{"compound": "Zr3CBiN", "space_group": "P-3m1", "method": "r2SCAN meta-GGA", "N(EF) [per eV per atom]": 0.44}
{"compound": "Y2Ni2Al3", "space_group": "C2/m", "method": "r2SCAN meta-GGA", "N(EF) [per eV per atom]": 0.63}